Computed values

Crystal & Space group & System & Functional & Result \\
\hline
Hf3C2N & Immm & (001) surface, 9.7 Å film & DFT-PBEsol & surface energy γ 4.3 J/m^2 \\
Cd$_3$Hg$_3$Be$_5$ZnS$_{12}$ & P31m & - & PET-OMat-S+D3(BJ) (machine-learned potential) & formation energy per atom -0.6 eV per atom \\
PbSnSe$_2$ & R$\bar{3}$m & (11$\bar{2}$0) surface plane, 8.7 Å thin film & HSE03 & ionisation energy 4.8 eV \\
3R-NbS$_2$ & - & two-dimensional crystal, 2 ML & PBE+D3(BJ) & cleaving energy 0.6 J/m^2 \\